Computed values

Within r2SCAN, Na3Sc2F9 (space group No. 155) is found to have a total magnetic moment per atom of 0.00 μB/atom.
Within r²SCAN+U, β-nickel pyroarsenate is found to have a crystallographic density D_x of 4.93 g/cc and an energy relative to the most stable decomposition products of 34 meV/atom.
Within r²SCAN+rVV10, Ti2Te3I (space group No. 164) is found to have an average volume per atom of 28.5 A^3/atom.
Within r2SCAN, Mg3Be2Zr2N6 (space group R-3m) is found to have a formation energy of -1.41 eV/atom.
LiCuFe4O8 (space group No. 160) (double counting: following, kelvin: 600) was studied in PBEsol+DMFT at 600 K, where its smaller of the magnetic-ion shares of the valence and conduction band edge states in DMFT, taken as 0 when no gap exists or a wide band sets it equals 0.0 %.
Within r²SCANh, LiCuGa2Se4 (space group No. 82) is found to have a calculated bandgap of 2.08 eV.
Within PBE, Eu2VO4 (space group No. 139) is found to have a formation energy of -2.82 eV/atom.
Within HSE06, KCoO2 (space group No. 122) is found to have a largest atom-resolved magnetic moment of 2.84 μ_B, a μ_0M of 0.00 T and a min(E_non-FM) − E_FM of -271 meV per magnetic atom.
iodine pentoxide (space group No. 14) was studied in r²SCAN+rVV10, where its crystallographic density D_x equals 5.30 g/cc, its energy relative to the most stable decomposition products equals -59 meV/atom and its cohesive energy equals 2.74 eV/atom. Experimentally, it has a density of 4.98 g/cm³ (298 K).
Within r2SCAN, NaB2H7 (space group No. 34) is found to have a total magnetic moment per atom of 0.00 μB/atom.
Within r2SCAN, LaAuAs2 (space group No. 42) is found to have an average volume per atom of 22.6 A^3/atom.
Dy2PtAu3In2 (space group No. 115) was studied in PBE, where its average volume per atom equals 21.0 A^3/atom.